PBEsol run on Th31Zr [Pm-3m] finished: mean atomic volume = 30.1 A^3/atom
r2SCANh run on MgHgZn2S4 [I-42m] finished: mean atomic volume = 21.7 A^3/atom
PBEsol run on La2Ni [Pnma] finished: mean atomic volume = 25.3 A^3/atom
r²SCAN run on Hf12Zr24C36O [P2/m], spin-unpolarized finished: mean atomic volume = 12.8 A^3/atom